First-principles data

At the GGA-PBEsol level, Cd2Nb2O7 (cadmium pyroniobate) (space group #12) shows an onset of strong absorption (10 per μm) of 3.514 eV, a reflectance at 589 nm of 14.76 %, a refractive index at 589 nm of 2.248, an extinction coefficient at 589 nm of 0.000, a refractive index at 193 nm of 2.419 and an extinction coefficient at 193 nm of 1.011.

At the r2SCAN meta-GGA level, the (100) surface of Au2CuIn (space group #139) (6.3 Å film) shows a mean distance to the nearest neighbour of 2.760 Å, a distance between the film's outermost nuclei of 4.921 Å and a shortest distance between two atoms of 2.668 Å.

According to AM05, CdSe4W (space group #30) (remark: doubtful: it includes the strain energy of another functional's geometry) has a formation energy of -0.14 eV/atom.

At the r2SCAN meta-GGA level, a neutral P antisite on the Sb site in ordered GaP0.625Sb0.375 (space group #146) (32-atom cell) shows a mean outward shift of the defect site's first shell of neighbours of -0.200 Å and a largest shift of a host atom of 0.228 Å.

At the GGA-PBEsol level, a neutral Ir interstitial in Sc5Ir3 (space group P-1) (32-atom cell, Sc-rich) shows a formation energy of 1.74 eV.

According to PET-OMat-S (machine-learned potential), Cu-site Ni (8-fold site) in Ca2Cu3MgSn4 (space group #21) (1 in 9) has a substitution energy of 0.00 eV.

According to r2SCAN-L, a neutral vacant Ti site (site 2 of 2) in C5Ta2Ti3 (space group #166) (40-atom cell, from the pure elements) (remark: doubtful: it includes the strain energy of another functional's geometry) has a formation energy of 7.16 eV.

At the DFT-LDA level, the (110) surface of ordered Hf0.5Zr0.5O2 (space group #141) (5.3 Å film) (remark: doubtful: it includes the strain energy of another functional's geometry) shows a surface energy of 2.15 J/m2.

At the r2SCAN meta-GGA level, CoCuNi2 (space group #123) shows a longitudinal speed of sound in a polycrystal of 5.822 km/s, a transverse speed of sound in a polycrystal of 3.039 km/s and an elastic Debye temperature of 458.5 K.

At the HSE06 hybrid DFT level, the (110) surface of Ag2F8PdSn (space group #2) (11.2 Å film) shows a theoretical band gap of 2.90 eV.

At the r2SCAN meta-GGA level, the (10-11) surface of Au3Ca2Y2 (space group #166) (8.5 Å film) shows a surface energy of 0.81 J/m2.

According to HSE12s, Ni substituting for Ir in a sheet of IrSF (1 in 12) (remark: doubtful) has an electron affinity of 5.85 eV.

At the HSE06+D3(BJ) level, a two-dimensional crystal of Pt3Se10Ti2 (space group #12) (2 layers) shows a theoretical smallest direct gap of 0.717 eV.

According to HISS, Mg-site Ag in B2Mg2Rh5Zn (space group #127) (1 in 8) has a density of states within about 0.4 eV of the Fermi level of 0.238 states/eV per atom.

According to GGA-PBEsol, a neutral O interstitial in calcite-type FeBO3 (space group R-3c) (40-atom cell) has a net spin moment of the cell of 0.000 μB and a largest spin moment on one atom of 3.594 μB.

According to r2SCAN meta-GGA, the (010) surface of double perovskite CoMnO6Y2 (11.1 Å film) (remark: doubtful: the run may have ended in a false, metastable or unconverged electronic or spin state) has a density of states within about 0.2 eV of the Fermi level of 0.525 states/eV per atom and a spin polarisation near the Fermi level of -86.88 %.

At the r2SCAN+D3(BJ) level, the (001) surface of NSc2Zn (space group #63) (4.4 Å film) shows a surface energy of 1.67 J/m2.

According to r2SCAN+rVV10+SOC, I6Li2Te (space group #148) has a formation energy of -0.96 eV/atom.

According to HSE06 hybrid DFT, a neutral H interstitial in Sc5Sn3 (space group P63/mcm) (32-atom cell) has a density of states within about 0.4 eV of the Fermi level of 0.470 states/eV per atom.

At the DFT-LDA level, the (100) surface of CoGaPtTi (space group #119) (7.7 Å film) shows a density of states within about 0.2 eV of the Fermi level of 0.652 states/eV per atom.

According to r2SCAN meta-GGA, a sheet of TaPdNiTe3 (space group P21/m) (1 layer) has a density of states within about 0.2 eV of the Fermi level of 0.308 states/eV per atom.

At the r2SCAN+D3(BJ)-ATM level, a two-dimensional crystal of S3SeSnZr (space group #31) (1 layer) shows a theoretical band gap of 0.47 eV.

According to WC, the (010) surface of Au3Bi2Mg8 (space group #65) (21.9 Å film) (remark: doubtful: it includes the strain energy of another functional's geometry) has a surface energy of 0.69 J/m2.

According to r2SCAN meta-GGA, the (010) surface of Ag2F8GaNi (space group #65) (7.4 Å film) has a magnetic moment of 0.08 μB/atom.

According to PBEsol+DMFT, the (0001) surface of Pd3S2 (space group #155) (10.3 Å film) has a largest lasting moment of a d shell in the paramagnet of 0.056 μB, a largest instantaneous moment of a d shell of 0.875 μB and a mass enhancement of the quasiparticles of 1.105.

According to B3LYP, O-site Cl (site 1 of 2) in Ca2Na3O6Ta (space group #70) (1 in 12) has a theoretical widest gap near the Fermi level of 4.118 eV, a theoretical gap between filled and empty levels of 1.417 eV and a net spin moment of the cell of 1 μB.

According to mBEEF, the (11-20) surface of InB3N4 (space group P3m1) (6.9 Å film) has a theoretical smallest direct gap of 0.543 eV.

According to GGA-PBEsol, Pd-site Mg (site 2 of 2) in α-NbPd3 (1 in 27) has a density of states within about 0.4 eV of the Fermi level of 0.520 states/eV per atom.

At the N12-SX level, Ge-site Bi in Cu7Ge (space group #225) (1 in 4) (remark: doubtful) shows a density of states within about 0.4 eV of the Fermi level of 0.225 states/eV per atom.

At the r2SCAN+D4 level, a neutral Te-on-Cd antisite (site 3 of 4) in Cd2Zn2Se3Te (space group Pm) (32-atom cell, from the pure elements) (remark: doubtful: it includes the strain energy of another functional's geometry) shows a formation energy of 3.23 eV.

According to rVV10, a two-dimensional crystal of F2NiS6 (space group #12) (2 layers) (remark: not the ground state) has an ionization potential of 5.78 eV.

At the r2SCAN+rVV10 level, Sc5Co4Pd (space group P4/mmm) shows a volume of 15.3 Å³/atom.